## the gas-phase reaction Sb(NEtMe)3 → SbH(NEtMe)2 + MeN=CHMe
r2SCAN-D4//PBE0-D3(BJ) results
remark: not checked against measurements
reaction enthalpy at 298 K: 88.7 kJ/mol

## gas-phase reaction Al(acac)I2 → Al(CH3C(O)CHC(CH2)O)I + HI, acac: acetylacetonate
r2SCAN+rVV10//PBE0-D3(BJ) results
remark: not checked against measurements
reaction enthalpy at 298 K: 287.2 kJ/mol

## gas-phase reaction Al(N(CH3)2)2(CH3O) → Al(N(CH3)2)(CH3O) + N(CH3)2
rev-vdW-DF2//PBE0-D3(BJ) results
remark: not checked against measurements
reaction enthalpy at 298 K: 350.2 kJ/mol

## gas-phase reaction HfCp2Cl2 + NH3 → HfCp2Cl(NH2) + HCl
r2SCAN-D4//PBE0-D3(BJ) results
remark: not checked against measurements
reaction enthalpy at 298 K: 90.9 kJ/mol

## the gas-phase reaction SiI3OCH3 → SiIOCH3 + I2
RPBE//PBE0-D3(BJ) results
remark: not checked against measurements
reaction enthalpy at 298 K: 221.5 kJ/mol

## gas-phase reaction SiMe(OMe)3 + NH3 → SiMe(NH2)(OMe)2 + MeOH
PBE0-D3(BJ) results
remark: not checked against measurements
reaction enthalpy at 298 K: 44.8 kJ/mol
reaction entropy at 298 K and 1 bar: 21 J/(mol K)

## gas-phase reaction TaCl3 → TaCl2 + Cl
optB88-vdW//PBE0-D3(BJ) results
remark: a ground state's spin is unsure
reaction enthalpy at 298 K: 474.4 kJ/mol

## the gas-phase reaction Hf(OMe)3(OEt) → Hf(OH)(OMe)3 + C2H4
ωB97M(2)//PBE0-D3(BJ) results
remark: not checked against measurements
reaction enthalpy at 298 K: 64.2 kJ/mol

## the gas-phase reaction MoO2Br2 + Si(NH2)4 → MoO(NHSi(NH2)3)(OH)Br2, second reactant: a molecular model of an amino group; surface modeled: silicon nitride
PBE0-D3(BJ)//ωB97X-D3(BJ) (ωB97X-V for some structures) results
remark: not checked against measurements; the new group bends back onto the metal, which a surface may not allow
reaction enthalpy at 298 K: -38.7 kJ/mol

## gas-phase reaction Al(iPr-amd)(CH3)2 → Al(iPr-amd)(CH3) + CH3, iPr-amd: N,N'-diisopropylacetamidinate
PBE0-D3(BJ) results
remark: not checked against measurements
reaction enthalpy at 298 K: 345.5 kJ/mol
reaction entropy at 298 K and 1 bar: 152 J/(mol K)

## gas-phase reaction GaH2(iPr) → GaH3 + propene
r2SCAN-D4//PBE0-D3(BJ) results
remark: not checked against measurements
reaction enthalpy at 298 K: 95.4 kJ/mol

## gas-phase protolysis Ru(C2H5)Cp(CO)2 + N2H4 → Ru(NH2NH)(C2H5)(CO)2 + CpH
r2SCAN-D4//ωB97X-D3(BJ) results
remark: the same calculation in ωB97M-V missed its lab check on transition metals' reaction enthalpies
reaction enthalpy at 298 K: 115.6 kJ/mol

## gas-phase reaction Mo(NtBu)2(Me-amd)2 + NH3 → Mo(NtBu)2(NH2)(Me-amd) + HMe-amd, Me-amd: N,N'-dimethylacetamidinato
PBE0-D3(BJ) results
remark: not checked against measurements
reaction enthalpy at 298 K: 37.0 kJ/mol
reaction entropy at 298 K and 1 bar: 40 J/(mol K)

## gas-phase reaction Ru(tmm)(CO)2 + HOSiH2OSiH2OH → RuH(OSiH2OSiH2OH)(tmm)(CO)2, second reactant: a molecular model of a pair of neighbouring silanols; surface modeled: silica; tmm: trimethylenemethane
ωB97M-V//ωB97X-D3(BJ) results
remark: not checked against measurements; the pair has a much lower bound form, so the molecule may stay on the site instead; the new group bends back onto the metal, which a surface may not allow; a species has a lower, rearranged form; a species is a high-lying triplet, not what would really form
reaction enthalpy at 298 K: 120.6 kJ/mol
Gibbs energy of reaction at 100 °C and 1 bar: 188.8 kJ/mol
Gibbs energy of reaction at 200 °C and 1 bar: 207.2 kJ/mol
Gibbs energy of reaction at 300 °C and 1 bar: 225.2 kJ/mol
Gibbs energy of reaction at 400 °C and 1 bar: 243.0 kJ/mol

## gas-phase formation of Sn(NH₂NH)Cl₃ and HCl from SnCl₄ and N₂H₄ by protonolysis
PBE0-D3(BJ)//ωB97X-D3(BJ) results
reaction enthalpy at 298 K: 65.7 kJ/mol

## reaction of VOCl₃ with Si₂H₆ to form VO(SiH₃)Cl₂ and SiH₃Cl in the gas phase
CCSD(T)//ωB97X-D3(BJ) results
remark: not checked against measurements; a species has a lower, rearranged form
reaction enthalpy at 298 K: 5.7 kJ/mol

## the gas-phase reaction C6H5NH2 + SiH(OSiH3)3 → H2 + Si(OSiH3)3(NHC6H5), second reactant: a molecular model of a hydride; surface modeled: silica
r2SCAN-D4//ωB97X-D3(BJ) results
remark: not checked against measurements
reaction enthalpy at 298 K: -76.1 kJ/mol

## the gas-phase ligand exchange SiH2I2 + SiH2Cl2 → SiHClI2 + SiH3Cl
r2SCAN-D4//ωB97X-D3(BJ) results
remark: not checked against measurements
reaction enthalpy at 298 K: 6.2 kJ/mol

## exchange reaction MoF₆(g) + SiH₂I₂(g) → MoF₅I(g) + SiH₂FI(g)
r2SCAN-D4//ωB97X-D3(BJ) results
remark: not checked against measurements
reaction enthalpy at 298 K: -19.2 kJ/mol

## gas-phase reaction In(iPr)Cl2 → InHCl2 + propene
CCSD(T)//PBE0-D3(BJ) results
remark: not checked against measurements
reaction enthalpy at 298 K: 99.8 kJ/mol

## exchange reaction NbF₅(g) + Zn(C₂H₅)₂(g) → Nb(C₂H₅)F₄(g) + Zn(C₂H₅)F(g)
ωB97M-V//ωB97X-D3(BJ) results
remark: not checked against measurements
reaction enthalpy at 298 K: 32.6 kJ/mol
Gibbs energy of reaction at 100 °C and 1 bar: 29.5 kJ/mol
Gibbs energy of reaction at 200 °C and 1 bar: 28.4 kJ/mol
Gibbs energy of reaction at 300 °C and 1 bar: 27.3 kJ/mol
Gibbs energy of reaction at 400 °C and 1 bar: 26.2 kJ/mol

## gas-phase reaction Si(nPr)Cl3 + H2O → Si(nPr)Cl2(OH) + HCl
CCSD(T)//PBE0-D3(BJ) results
reaction enthalpy at 298 K: -17.2 kJ/mol

## abstraction IrH(CO)₄(g) + H(g) → Ir(CO)₄(g) + H₂(g)
PBE0-D3(BJ)//ωB97X-D3(BJ) results
remark: the same calculation in ωB97M-V missed its lab check on transition metals' reaction enthalpies; strong spin-orbit coupling is left out
reaction enthalpy at 298 K: -124.0 kJ/mol

## the gas-phase reaction Mo(O)Et4 → Mo(O)HEt3 + C2H4
CCSD(T)//PBE0-D3(BJ) results
remark: not checked against measurements
reaction enthalpy at 298 K: 72.2 kJ/mol

## gas-phase reaction Si(CH3)3(NHSi(CH3)3) + SiH3OH → Si(CH3)3(OSiH3) + Si(CH3)3(NH2), second reactant: a molecular model of a lone silanol, in its smallest model; surface modeled: silica
PBE0-D3(BJ)//ωB97X-D3(BJ) results
remark: not checked against measurements
reaction enthalpy at 298 K: -49.8 kJ/mol

## the gas-phase reaction Si(nPr)Cl3 + HF → SiFCl3 + C3H8
ωB97M(2)//PBE0-D3(BJ) results
reaction enthalpy at 298 K: -116.6 kJ/mol

## gas-phase reaction Zr(MeCp)2Me(OMe) + NH3 → Zr(MeCp)2(NH2)(OMe) + CH4
r2SCAN-D4//PBE0-D3(BJ) results
remark: not checked against measurements
reaction enthalpy at 298 K: -93.6 kJ/mol

## bimolecular gas-phase abstraction step CH₃ + Al(CH₃)₂Cl → CH₃Cl + Al(CH₃)₂
PW6B95-D3(BJ)//ωB97X-D3(BJ) results
reaction enthalpy at 298 K: 155.5 kJ/mol

## exchange reaction Zn(CH₃)₂(g) + Si₂H₆(g) → ZnH(CH₃)(g) + CH₃SiH₂SiH₃(g)
CCSD(T)//ωB97X-D3(BJ) results
remark: not checked against measurements
reaction enthalpy at 298 K: -3.6 kJ/mol

## gas-phase reaction TaBr5 + H2 → TaHBr4 + HBr
ωB97M(2)//PBE0-D3(BJ) results
remark: not checked against measurements
reaction enthalpy at 298 K: 108.6 kJ/mol

## the gas-phase reaction PH3 → PH + H2
ωB97M-V//PBE0-D3(BJ) results
remark: not checked against measurements
reaction enthalpy at 298 K: 241.2 kJ/mol
Gibbs energy of reaction at 298 K and 1 bar: 207 kJ/mol
Gibbs energy of reaction at 500 K and 1 bar: 182 kJ/mol
Gibbs energy of reaction at 700 K and 1 bar: 157 kJ/mol

## gas-phase reaction Si(CH3)3(OH) → C2H6 + Si(CH3)(OH)
CCSD(T)//PBE0-D3(BJ) results
remark: not checked against measurements
reaction enthalpy at 298 K: 229.6 kJ/mol